When oxygen vacancy (V_O) close to the interface between amorphous La$_2$O$_3$ and amorphous SiO$_2$ (site in the amorphous La$_2$O$_3$ film, 1.8 Å off interface 1, CN = 4 (La)) is calculated with TASK (remark: one site in one model; the glass itself may hold the carrier; the defect moves or rebonds away from this site; not converged with the cell's size; a lower structure may be missing; the same calculation in HSE06 missed its lab check), the +2/0 trap level above the valence band edge of amorphous La$_2$O$_3$ is 4.22 eV.
We ran r²SCAN on hydrogen interstitial near the heterointerface of an amorphous La$_2$O$_3$ film on amorphous HfO$_2$ (site in a-La$_2$O$_3$ at 0.7 Å from interface no. 1, bound to 1 O in the +1 state and to 1 Hf plus 2 La in the -1 state) (remark: one site in one model; not converged with the cell's size; its depth differs with its charge; the same calculation in HSE06 missed its lab check) and found that its +1/-1 trap level above the valence band edge of amorphous La$_2$O$_3$ is 2.15 eV.